Simulation summary

When P42/nmc tetragonal Hf₀.₅Zr₀.₅O₂ containing 6.25% carbon on the metal sites (stress-free, one quasi-random Hf15Zr15C2O64 cell) is calculated with r2SCAN (remark: the same calculation in r2SCAN+rVV10 missed its lab check; the tetragonal cell is distorted, and is tetragonal only on average), the total energy relative to the ferroelectric orthorhombic phase (Pca21) is 15.0 meV per formula unit.

We ran HSE06 on r²SCAN+rVV10 geometries on ZrO₂:Ta,N (P21/c monoclinic) with 3.12% cation-site Ta and 1.56% anion-site N (stress-free, one quasi-random Zr31TaO63N cell) (remark: not checked against measurements) and found that its total energy relative to the ferroelectric orthorhombic phase (Pca21) is -65.4 meV per formula unit.

When non-polar orthorhombic (Pbcn) HfO2 with Ce on 9.38% of the cation sites (stress-free, one quasi-random Hf29Ce3O64 cell) is calculated with PBEsol (remark: not checked against measurements), the total energy relative to the ferroelectric orthorhombic phase (Pca21) is 59.3 meV per formula unit.

When non-polar orthorhombic (Pbcn) HfO2 with Y on 6.25% of the cation sites, compensating vacancies on 1.56% of the O sites and uncompensated vacancies on 1.56% of the O sites (stress-free, one quasi-random Hf30Y2O62 cell) is calculated with r²SCAN+rVV10 (remark: not checked against measurements; an electronic state is unsure), the total energy relative to the ferroelectric orthorhombic phase (Pca21) is 89.1 meV per formula unit.

When ZrO₂:Gd,F (P21/c monoclinic) with 3.12% cation-site Gd and 1.56% anion-site F (stress-free, one quasi-random Zr31GdO63F cell) is calculated with LDA (remark: not checked against measurements), the total energy relative to the ferroelectric orthorhombic phase (Pca21) is -35.1 meV per formula unit.

When antipolar orthorhombic Hf₀.₅Zr₀.₅O₂ (Pbca) with 6.25 cat.% Al, 3.12 cat.% Ce and charge-compensating oxygen vacancies (1.56% of O sites) (stress-free, one quasi-random Zr15Hf14Al2CeO63 cell) is calculated with PBEsol (remark: not checked against measurements), the total energy relative to the ferroelectric orthorhombic phase (Pca21) is -6.9 meV per formula unit.

We ran HSE06 on r²SCAN+rVV10 geometries on antipolar orthorhombic (Pbca) ZrO2 with Sr on 6.25% of the cation sites and compensating vacancies on 3.12% of the O sites, with the dopants filling adjacent cation planes in turn, normal to the polar phase's b axis (stress-free, Zr30Sr2O62 cell) (remark: not checked against measurements) and found that its total energy relative to the ferroelectric orthorhombic phase (Pca21) is -12.4 meV per formula unit.

We ran HSE06 on r²SCAN+rVV10 geometries on monoclinic (P21/c) ZrO2 with Ca on 6.25% of the cation sites and compensating vacancies on 3.12% of the O sites (stress-free, one quasi-random Zr30Ca2O62 cell) (remark: not checked against measurements; the polar phase is strongly distorted) and found that its total energy relative to the ferroelectric orthorhombic phase (Pca21) is -47.4 meV per formula unit.

When P21/c monoclinic HfO₂ with 3.12% La and 3.12% Sc cation-site substitution and 1.56% compensating O-site vacancies (stress-free, one quasi-random Hf30LaScO63 cell) is calculated with r2SCAN (remark: not checked against measurements), the total energy relative to the ferroelectric orthorhombic phase (Pca21) is -46.4 meV per formula unit.

When baddeleyite-type (P21/c) HfO₂ with 12.5% W substitution and 6.25% charge-compensating vacancies, both as a share of cation sites (stress-free, one quasi-random Hf26W4O64 cell) is calculated with r2SCAN (remark: not checked against measurements), the total energy relative to the ferroelectric orthorhombic phase (Pca21) is -59.2 meV per formula unit.

When yttrium–cerium co-doped tetragonal ZrO₂ (P42/nmc), on 6.25% and 3.12% of cation sites respectively, with 1.56% of O sites vacant as compensation (stress-free, one quasi-random Zr29Y2CeO63 cell) is calculated with HSE06 on r²SCAN+rVV10 geometries (remark: the same calculation in r2SCAN+rVV10 missed its lab check), the total energy relative to the ferroelectric orthorhombic phase (Pca21) is 1.4 meV per formula unit.

We ran PBEsol on antipolar orthorhombic (Pbca) Hf0.5Zr0.5O2 with Ge on 3.12% of the cation sites and uncompensated vacancies on 3.12% of the O sites (stress-free, one quasi-random Zr16Hf15GeO62 cell) (remark: not checked against measurements) and found that its total energy relative to the ferroelectric orthorhombic phase (Pca21) is -3.1 meV per formula unit.

We ran HSE06 on r²SCAN+rVV10 geometries on tetragonal P42/nmc HfO₂ with La and Nb substituting 12.5% and 12.5% of the cations, respectively (stress-free, one quasi-random Hf24La4Nb4O64 cell) (remark: the same calculation in r2SCAN+rVV10 missed its lab check) and found that its total energy relative to the ferroelectric orthorhombic phase (Pca21) is -32.8 meV per formula unit.

When antipolar orthorhombic (Pbca) Hf0.5Zr0.5O2 with Nb on 12.5% of the cation sites and compensating vacancies on 3.12% of the cation sites (stress-free, one quasi-random Zr14Hf13Nb4O64 cell) is calculated with LDA (remark: not checked against measurements), the total energy relative to the ferroelectric orthorhombic phase (Pca21) is -12.2 meV per formula unit.

We ran r²SCAN+rVV10 on antipolar orthorhombic Pbca HfO₂ with an ytterbium cation fraction of 18.8% and a compensating oxygen-vacancy concentration of 4.69% of O sites (stress-free, one quasi-random Hf26Yb6O61 cell) (remark: not checked against measurements; the polar phase is strongly distorted; a more distorted form of the stress-free polar phase is lower; the antipolar phase is strongly distorted) and found that its total energy relative to the ferroelectric orthorhombic phase (Pca21) is -31.1 meV per formula unit.

When P21/c monoclinic HfO₂ with 12.5% Gd and 6.25% Ge cation-site substitution and 3.12% compensating O-site vacancies (stress-free, one quasi-random Hf26Gd4Ge2O62 cell) is calculated with r²SCAN+rVV10 (remark: not checked against measurements; a more distorted form of the stress-free monoclinic phase is lower), the total energy relative to the ferroelectric orthorhombic phase (Pca21) is 1.6 meV per formula unit.

We ran r2SCAN on antipolar orthorhombic (Pbca) HfO2 with C on 6.25% of the cation sites (stress-free, one quasi-random Hf30C2O64 cell) (remark: not checked against measurements) and found that its total energy relative to the ferroelectric orthorhombic phase (Pca21) is -6.5 meV per formula unit.

We ran r2SCAN on the nonpolar Pbcn phase of HfO₂ with 6.25% cation-site Nb and 3.12% anion-site N substitution (stress-free, one quasi-random Hf30Nb2O62N2 cell) (remark: not checked against measurements) and found that its total energy relative to the ferroelectric orthorhombic phase (Pca21) is 8.6 meV per formula unit.

When non-polar orthorhombic (Pbcn) Hf0.5Zr0.5O2 with Y on 3.12% of the cation sites and Ta on 3.12% of the cation sites (stress-free, one quasi-random Hf15Zr15YTaO64 cell) is calculated with HSE06 on r²SCAN+rVV10 geometries (remark: not checked against measurements), the total energy relative to the ferroelectric orthorhombic phase (Pca21) is 14.8 meV per formula unit.

We ran LDA on ZrO₂ + 3.12 at.% La + 3.12 at.% Nb (cation basis), orthorhombic Pbca, antipolar (stress-free, one quasi-random Zr30LaNbO64 cell) (remark: not checked against measurements) and found that its total energy relative to the ferroelectric orthorhombic phase (Pca21) is -14.2 meV per formula unit.

When monoclinic (P21/c) Hf0.25Zr0.75O2 with uncompensated vacancies on 4.69% of the O sites (stress-free, one quasi-random Zr24Hf8O61 cell) is calculated with LDA (remark: not checked against measurements), the total energy relative to the ferroelectric orthorhombic phase (Pca21) is -31.2 meV per formula unit.

We ran r2SCAN on the P21/c monoclinic phase of Hf₀.₅Zr₀.₅O₂ with Sc dopants at 6.25% of cation sites and charge-neutralizing O vacancies at 1.56% of sites (stress-free, one quasi-random Hf15Zr15Sc2O63 cell) (remark: not checked against measurements) and found that its total energy relative to the ferroelectric orthorhombic phase (Pca21) is -55.2 meV per formula unit.

We ran LDA on monoclinic (P21/c) Hf0.5Zr0.5O2 with Al on 6.25% of the cation sites, Ge on 3.12% of the cation sites and compensating vacancies on 1.56% of the O sites (stress-free, one quasi-random Zr15Hf14Al2GeO63 cell) (remark: not checked against measurements) and found that its total energy relative to the ferroelectric orthorhombic phase (Pca21) is -27.9 meV per formula unit.

When Ce-doped monoclinic Hf₀.₂₅Zr₀.₇₅O₂ (P21/c) with 6.25% of cation sites substituted (stress-free, one quasi-random Zr23Hf7Ce2O64 cell) is calculated with LDA (remark: not checked against measurements), the total energy relative to the ferroelectric orthorhombic phase (Pca21) is -27.2 meV per formula unit.